Formula, Case, Method, Remark, Log10 of the equilibrium constant at 25 °C
reaction [TaO(OH)₃(H₂O)₂] + C₆H₁₃NO₄ ⇌ [Ta(C₆H₁₀NO₄)(OH)₂(H₂O)] + 3 H₂O in aqueous solution, "ligand, in any protonation state: bicinate", ωB97M-V/C-PCM//B3LYP-D4 with no outer waters, "not checked against measurements, and ωB97M-V/SMD's mean absolute error on binding constants is 9.3 log units", 16.1
the aqueous equilibrium [Zr(OH)4(H2O)2] + C7H5NO4 ⇌ [Zr(C7H3NO4)(OH)2(H2O)2] + 2 H2O, "ligand, in any protonation state: dipicolinate", r2SCAN-D4/SMD//B3LYP-D4 with 12 explicit outer waters, "not checked against measurements, and ωB97M-V/SMD's mean absolute error on binding constants is 2.5 log units", 16.7